Computed values

* cubic Bi3Ba4 (space group #220), (100) face: r²SCAN+rVV10 surface energy 0.51 J/m2
* tetragonal Ag2Li2Na (space group #123), (100) face: DFT (r2SCAN) surface energy 0.38 J/m2